r²SCAN with HSE06 band edges predicts that a substitutional Cr impurity at the Si site (Cr_Si) in alpha-silicon nitride [P31c] (site 6c at 0.08 0.51 0) has a double donor level (2+/+) above Ev of 0.06 eV, a double donor level (2+/+) below Ec of 6.07 eV, a donor level (+/0) above Ev of 0.88 eV, a donor level (+/0) below Ec of 5.25 eV, an acceptor level (0/-) above Ev of 3.37 eV and an acceptor level (0/-) below Ec of 2.76 eV.